DFT results

| Crystal | Space group | System | Theory | Remark | Result |
|---|---|---|---|---|---|
| VMo₂TaS₈ | Imm2 | - | r2SCAN+D3(BJ) | - | unit cell dimension a 3.217 Å; lattice parameter b 24.51 Å; unit-cell edge length c 5.562 Å |
| Zr₈Cu | I4/mmm | (001) face, 4.2 Å slab | DFT (r2SCAN) | - | average distance from each atom to its closest neighbor 2.848 Å; slab thickness between the outermost nuclei 2.106 Å; minimum nearest-neighbour distance 2.748 Å |
| Cu₂ZnBr₄ | I4̄2m | (101) face, 5.0 Å slab | EV93 | - | electron affinity χ 2.86 eV |
| Cd2HgZn2Se5 | R3m | - | MACE-MPA-0 (machine-learned potential) | - | arithmetic mean of the Voigt and Reuss shear moduli 15.55 GPa; Young's modulus (Voigt–Reuss–Hill average) 41.81 GPa; elastic constant C11 68.25 GPa; elastic constant C12 32.21 GPa; elastic constant C13 29.46 GPa; elastic constant C33 84.29 GPa |
| YGa₃ | Pm3̄m | - | DFT-LDA | - | density of states within about 0.2 eV of the Fermi energy 0.401 states/eV per atom; ⟨vF⟩ 7.775 10⁵ m/s |
| Pt₃SeS₅ | Cm | - | N12-SX | - | calculated smallest direct gap 1.817 eV |
| ordered NaIn₀.₅Ga₀.₅Se₂ | I4̄ | (100) face, 13.4 Å slab | PET-OMat-S (machine-learned potential) | - | γ_surf 0.35 J/m^2 |
| Co₂Pt₃Ni | P3̄m1 | (0001) face, 19.3 Å slab | DFT (PBEsol) | - | WF 5.26 eV |
| CuInSn | P4₂/mmc | - | MACE-MPA-0 (machine-learned potential) | - | arithmetic mean of the Voigt and Reuss shear moduli 16.11 GPa; Young's modulus (Voigt–Reuss–Hill average) 44.18 GPa; elastic constant C11 75.94 GPa; elastic constant C12 50.13 GPa; elastic constant C13 42.51 GPa; elastic constant C33 90.69 GPa |
| LaYRu₂Si₂ | P4mm | - | DFT (PBEsol) | - | density of states within about 0.4 eV of the Fermi energy 0.668 states/eV per atom; arithmetic mean of the Voigt and Reuss shear moduli 50.57 GPa; Young's modulus (Voigt–Reuss–Hill average) 128.2 GPa; elastic constant C11 204.5 GPa; elastic constant C12 74.79 GPa; elastic constant C13 54.00 GPa |
| Rb₄GaI₅ | I4 | - | hybrid DFT (HSE06) | - | atomic volume 49.2 Å³ per atom |
| ScPdGa | P6̄m2 | neutral antisite Sc on the Ga sublattice, vs. pure elements, 36 atoms/cell | SevenNet-0 (machine-learned potential) | - | energy of formation 0.78 eV |
| tungsten (W) | - | Re substitutional, 1 out of 32 | DFT (PBEsol) | - | density of states within about 0.4 eV of the Fermi energy 0.566 states/eV per atom |
| BaCrNiAs2 | I-4m2 | neutral Cr vacancy, 25-atom cell, from the pure elements | DFT (PBEsol) | - | energy of formation 0.33 eV |
| Cu2ZnGeTe4 | I-4 | - | r2SCANh | doubtful | calculated largest spacing between adjacent energy levels near the Fermi level 0.599 eV |
| Pb₄SnSTe₄ | C2/m | neutral native Sn interstitial, supercell size: 30 atoms | hybrid DFT (HSE06) | - | calculated largest spacing between adjacent energy levels near the Fermi level 0.306 eV; calculated E_gap (HOMO-LUMO) 0.062 eV |